Computed values

[r²SCAN] tetragonal Sc3PtAu2 (space group #123): bare plasma frequency ω_pl = 5.55 eV, rms band velocity at the Fermi level = 6.13 ×10⁵ m/s, ρλ = 10.3 ×10⁻¹⁶ Ω m², smallest principal plasma frequency = 4.37 eV, maximum plasma energy ħω_p = 6.06 eV, ρλ along the most favorable axis = 9.07 ×10⁻¹⁶ Ω m²
[r²SCAN] tetragonal ScMnFeB2 (space group #119): bare plasma frequency ω_pl = 3.47 eV, rms band velocity at the Fermi level = 3.67 ×10⁵ m/s, ρλ = 15.6 ×10⁻¹⁶ Ω m², smallest principal plasma frequency = 1.39 eV, maximum plasma energy ħω_p = 4.14 eV, ρλ along the most favorable axis = 11.2 ×10⁻¹⁶ Ω m²
[r²SCAN] tetragonal Ti5TaIn4 (space group #123): bare plasma frequency ω_pl = 2.46 eV, rms band velocity at the Fermi level = 2.63 ×10⁵ m/s, ρλ = 24.4 ×10⁻¹⁶ Ω m², smallest principal plasma frequency = 1.63 eV, maximum plasma energy ħω_p = 2.78 eV, ρλ along the most favorable axis = 19.7 ×10⁻¹⁶ Ω m²
[r²SCAN] rhombohedral La3Ni8Ga (space group #160): bare plasma frequency ω_pl = 2.35 eV, rms band velocity at the Fermi level = 2.33 ×10⁵ m/s, ρλ = 22.2 ×10⁻¹⁶ Ω m², smallest principal plasma frequency = 1.75 eV, maximum plasma energy ħω_p = 2.60 eV, ρλ along the most favorable axis = 18.5 ×10⁻¹⁶ Ω m²
[r2SCAN+rVV10] monoclinic La6GeAs3Cl2 (space group #12): bare plasma frequency ω_pl = 3.49 eV, rms band velocity at the Fermi level = 5.64 ×10⁵ m/s, ρλ = 23.6 ×10⁻¹⁶ Ω m², smallest principal plasma frequency = 3.43 eV, maximum plasma energy ħω_p = 3.52 eV, ρλ along the most favorable axis = 22.6 ×10⁻¹⁶ Ω m²
[r²SCAN] cubic MgTiPtGa (space group #216): bare plasma frequency ω_pl = 4.37 eV, rms band velocity at the Fermi level = 4.86 ×10⁵ m/s, ρλ = 13.3 ×10⁻¹⁶ Ω m²
[r2SCAN+rVV10] orthorhombic Eu2SnS4 (space group #55): bare plasma frequency ω_pl = 1.21 eV, rms band velocity at the Fermi level = 1.46 ×10⁵ m/s, ρλ = 75.4 ×10⁻¹⁶ Ω m², smallest principal plasma frequency = 0.98 eV, maximum plasma energy ħω_p = 1.32 eV, ρλ along the most favorable axis = 51.8 ×10⁻¹⁶ Ω m²
[r²SCAN] tetragonal TiTaCu2Si4 (space group #99): bare plasma frequency ω_pl = 3.04 eV, rms band velocity at the Fermi level = 5.40 ×10⁵ m/s, ρλ = 29.7 ×10⁻¹⁶ Ω m², smallest principal plasma frequency = 1.55 eV, maximum plasma energy ħω_p = 3.56 eV, ρλ along the most favorable axis = 21.9 ×10⁻¹⁶ Ω m²
[r²SCAN] tetragonal La2Ru (space group #136): bare plasma frequency ω_pl = 2.07 eV, rms band velocity at the Fermi level = 3.74 ×10⁵ m/s, ρλ = 45.4 ×10⁻¹⁶ Ω m², smallest principal plasma frequency = 1.99 eV, maximum plasma energy ħω_p = 2.10 eV, ρλ along the most favorable axis = 42.2 ×10⁻¹⁶ Ω m²
[r²SCAN] CaAg3 (space group P63/mmc): bare plasma frequency ω_pl = 6.07 eV, rms band velocity at the Fermi level = 8.96 ×10⁵ m/s, ρλ = 12.3 ×10⁻¹⁶ Ω m², smallest principal plasma frequency = 5.88 eV, maximum plasma energy ħω_p = 6.43 eV, ρλ along the most favorable axis = 10.9 ×10⁻¹⁶ Ω m²
[r²SCAN] La2Pt6Si (space group P-3m1): bare plasma frequency ω_pl = 3.64 eV, rms band velocity at the Fermi level = 5.18 ×10⁵ m/s, ρλ = 21.5 ×10⁻¹⁶ Ω m², smallest principal plasma frequency = 3.37 eV, maximum plasma energy ħω_p = 4.13 eV, ρλ along the most favorable axis = 15.9 ×10⁻¹⁶ Ω m²
[r²SCAN] orthorhombic Zr3C (space group #71): bare plasma frequency ω_pl = 3.56 eV, rms band velocity at the Fermi level = 3.47 ×10⁵ m/s, ρλ = 14.6 ×10⁻¹⁶ Ω m², smallest principal plasma frequency = 3.11 eV, maximum plasma energy ħω_p = 4.23 eV, ρλ along the most favorable axis = 11.2 ×10⁻¹⁶ Ω m²
[r²SCAN] cubic manganese gallium nitride (Mn3GaN) (space group #221): bare plasma frequency ω_pl = 4.47 eV, rms band velocity at the Fermi level = 4.29 ×10⁵ m/s, ρλ = 11.4 ×10⁻¹⁶ Ω m², spin polarization of the current = 16 %
[r²SCAN] orthorhombic HfNiAs (space group #62): bare plasma frequency ω_pl = 2.87 eV, rms band velocity at the Fermi level = 3.31 ×10⁵ m/s, ρλ = 20.5 ×10⁻¹⁶ Ω m², smallest principal plasma frequency = 2.50 eV, maximum plasma energy ħω_p = 3.41 eV, ρλ along the most favorable axis = 14.5 ×10⁻¹⁶ Ω m²
[r²SCAN] hexagonal HfCo6Ge6 (space group #191): bare plasma frequency ω_pl = 3.46 eV, rms band velocity at the Fermi level = 3.37 ×10⁵ m/s, ρλ = 16.0 ×10⁻¹⁶ Ω m², smallest principal plasma frequency = 2.23 eV, maximum plasma energy ħω_p = 5.10 eV, ρλ along the most favorable axis = 7.94 ×10⁻¹⁶ Ω m²
[r²SCAN] tetragonal Hf2Rh5AlB2 (space group #127): bare plasma frequency ω_pl = 4.00 eV, rms band velocity at the Fermi level = 4.47 ×10⁵ m/s, ρλ = 15.4 ×10⁻¹⁶ Ω m², smallest principal plasma frequency = 1.92 eV, maximum plasma energy ħω_p = 6.38 eV, ρλ along the most favorable axis = 6.56 ×10⁻¹⁶ Ω m²